According to RPBE, Ta diffusing along a symmetric Σ5 (210)[001] tilt boundary in BCC molybdenum (remark: the same calculation in r2SCAN missed its lab check) has an energy barrier for Ta interstitial or interstitialcy migration along [001] of 1.34 eV.